Computed values

## cyclo[C(CH$_2$CH$_3$)(SiI$_3$)CHCHCHCH]* + * → cyclo[C(CH$_2$CH$_3$)(SiI$_2$)CHCHCHCH]* + I* on CoSi$_2$(110) (Co/Si-terminated)
rev-vdW-DF2 results
remark: not checked against measurements
reaction energy (each species adsorbed separately): -1.95 eV

## non-crystalline HfO$_2$ bearing 6.7 OH nm⁻², then with Cl in place of OH at 3.3 nm⁻², recoil ejection of HfCl from the surface, kick along the outward normal to the group HfCl as a whole with ligands that it shared with its neighbours, which has 5 Hf-O, 1 Hf-Cl and 1 Cl-Hf bonds to the surface and whose Hf lies 3.39 Å below the highest atom, 1.19 nm² cell at 0 K, one trajectory after a recoil of 14.33 eV
r2SCAN molecular dynamics results
remark: may be off, as the trajectory didn't conserve energy well; a learned potential made the glass
gain in potential energy (at 14.8 fs): 2.01 eV
gain in potential energy (at 31.3 fs): 4.79 eV
gain in potential energy (at 52.3 fs): 7.30 eV
gain in potential energy (at 77.8 fs): 8.73 eV
gain in potential energy (at 107.8 fs): 9.36 eV
gain in potential energy (at 140.8 fs): 8.25 eV